We ran HSE06 on indium at the gallium position (next to 6 Ga, 6 Pd and 1 Pt) in PtPd3Ga4 (No. 146) (substituted fraction x = 1/16) and found that its substitutional energy is 0.52 eV.
When indium at the aluminum position (site 4 of 5) in Ga3Al5P2As6 (No. 160) (substituted fraction x = 1/15) is calculated with PET-OMAD-S (machine-learned potential), the substitutional energy is 0.61 eV.
We ran SevenNet-l3i5 (machine-learned potential) on niobium at the tantalum position in TaIr5Al4 (No. 123) (substituted fraction x = 1/4) and found that its substitutional energy is 0.16 eV.
When hafnium at the copper position in Cu3Au-type PtCu3 (substituted fraction x = 1/24) is calculated with BEEF-vdW (remark: doubtful: it includes the strain energy of another functional's geometry), the substitutional energy is -1.88 eV.
When tungsten at the hafnium position (14-fold site) in Hf6BGe2 (No. 157) (substituted fraction x = 1/18) is calculated with PBEsol, the substitutional energy is 0.31 eV.
When cadmium at the magnesium position (site 3 of 3) in Mg2Pt3Al (No. 65) (substituted fraction x = 1/12) is calculated with HSE06, the substitutional energy is 0.89 eV.
We ran HSE06 on calcium at the indium position in InSiTe3 (No. 162) (substituted fraction x = 1/6) (remark: doubtful: it includes the strain energy of another functional's geometry) and found that its substitutional energy is -1.64 eV.
We ran PBEsol on phosphorus at the tellurium position (site 1 of 3) in VPd3Te8 (No. 12) (substituted fraction x = 1/24) (remark: not the ground state) and found that its substitutional energy is 0.65 eV.
We ran LDA on Ge substituting for As in In4P3As (I212121) (1 in 4) (remark: doubtful: it includes the strain energy of another functional's geometry) and found that its substitutional energy is 1.23 eV.
When ruthenium at the cobalt position in CoPd5 (No. 155) (substituted fraction x = 1/4) is calculated with HSE06 (remark: doubtful: it includes the strain energy of another functional's geometry), the substitutional energy is 1.02 eV.
When germanium at the antimony position in Ni6SiSb (No. 123) (substituted fraction x = 1/4) is calculated with PBEsol, the substitutional energy is -0.75 eV.
When lutetium at the tantalum position in tantalum diboride (No. 164) (substituted fraction x = 1/18) is calculated with HSE06 (remark: doubtful), the substitutional energy is -0.92 eV.
We ran LDA on chlorine at the selenium position (site 1 of 6) in MgCd2Se3 (No. 1) (substituted fraction x = 1/12) (remark: doubtful: it includes the strain energy of another functional's geometry) and found that its substitutional energy is 0.30 eV.
We ran PBEsol on Al substituting for Ga (site 4 of 5) in In3Ga5P7As (Pmm2) (1 in 10) and found that its substitutional energy is -0.30 eV.
We ran AM05 on indium at the tin position in KSn2I5 (No. 69) (substituted fraction x = 1/8) and found that its substitutional energy is 0.55 eV.
We ran PBEsol on nickel at the iron position in fct iron platinum (substituted fraction x = 1/16) and found that its substitutional energy is 0.11 eV.